Computed values

| compound | symmetry | case | functional | result |
|---|---|---|---|---|
| ordered KTa0.5Nb0.5O3 | Pm, #6 | biaxial ε_∥ = -3%, (001) plane | DFT (PBEsol) | longest K bond length in the first coordination shell 2.984 angstrom; out-of-plane strain normal to (001) 4.098 % |
| K2SnO3 | Pnma, #62 | biaxial ε_∥ = +3%, (100) plane | DFT (PBEsol) | longest K bond length in the first coordination shell 3.142 angstrom; out-of-plane strain normal to (100) -0.966 % |
| K4Sb2O5 | Amm2, #38 | - | DFT (PBE) | longest K bond length in the first coordination shell 2.947 angstrom |
| KSn3P3 | Pnma | -3.6% uniaxial strain along [010] | DFT (PBE) | longest K bond length in the first coordination shell 3.443 angstrom; average Poisson strain 1.521 % |
| KFeCl3 | Pnma | +1.5% biaxial strain in the (010) plane | DFT (PBEsol) | longest K bond length in the first coordination shell 3.379 angstrom; out-of-plane strain normal to (010) -0.840 % |
| KBiRu2O6 | Imm2, #44 | - | r2SCAN meta-GGA | longest K bond length in the first coordination shell 2.640 angstrom |
| K2PbSnO3 | C2, #5 | biaxial ε_∥ = +1%, (001) plane | DFT (PBEsol) | longest K bond length in the first coordination shell 3.012 angstrom; out-of-plane strain normal to (001) -0.559 % |